Calculated properties

Interstitial Ni in TiVC (I-42d) was studied in PBEsol, where its binding energy (BE) of one additional Ni atom equals -0.89 eV, its relaxation volume of one Ni interstitial equals 6.8 Å^3 and its total magnetic moment of the cell with one extra Ni atom relative to the pristine cell equals 0.00 μ_B.